{"formula": "TiNb₂Mn₃", "sg": "No. 123", "xc": "r2SCAN meta-GGA", "net spin moment [μ_B/atom]": 0.08}
{"formula": "ordered W₀.₃₇₅Mo₀.₆₂₅", "sg": "No. 44", "case": "on the lattice of Nb3Mo5", "xc": "r²SCAN+SOC", "mean density of states in a window of roughly ±0.2 eV centred on E_F [states/eV per atom]": 0.487}